Computed values

Task: estimate the r2SCAN meta-GGA result for ZnAuYCa [P4mm, No. 99].
Answer: density of states at the Fermi level with spin-orbit coupling 0.56 per eV per atom

Task: estimate the r2SCAN meta-GGA result for TiTaInC [P-3m1].
Answer: density of states at the Fermi level with spin-orbit coupling 0.33 per eV per atom

Q: What does r2SCAN meta-GGA give for SnAlAg14 [Amm2, No. 38]?
A: The density of states at the Fermi level with spin-orbit coupling is 0.25 per eV per atom.

Task: estimate the r²SCAN+rVV10 result for V5KTe8 [C2/m, No. 12].
Answer: density of states at the Fermi level with spin-orbit coupling 0.42 per eV per atom

Q: What does r2SCAN meta-GGA give for Sn3InAu4La2 [P-4m2, No. 115]?
A: The density of states at the Fermi level with spin-orbit coupling is 0.35 per eV per atom.

Task: estimate the r2SCAN meta-GGA result for LaMgPt [Pnma].
Answer: density of states at the Fermi level with spin-orbit coupling 0.64 per eV per atom and cohesive energy per atom with spin-orbit coupling (SOC) 4.51 eV/atom

Task: estimate the r2SCAN meta-GGA result for Sr2BeReN4 [P21/m].
Answer: density of states at the Fermi level with spin-orbit coupling 0.24 per eV per atom

Q: What does r2SCAN meta-GGA give for MgHf3Rh4 [R-3m]?
A: The density of states at the Fermi level with spin-orbit coupling is 0.76 per eV per atom and the cohesive energy per atom with spin-orbit coupling (SOC) is 6.01 eV/atom.